First-principles data

HISS+SOC run on tetragonal AlBiPt2Zr2 [I-42d, #122], (110) surface, 4.5 Å film finished: E_vac − E_VBM = 3.94 eV
DFT-r2SCAN run on CdGa4Bi4S [R3m], (010) surface, 6.6 Å film finished: E_vac − E_VBM = 4.54 eV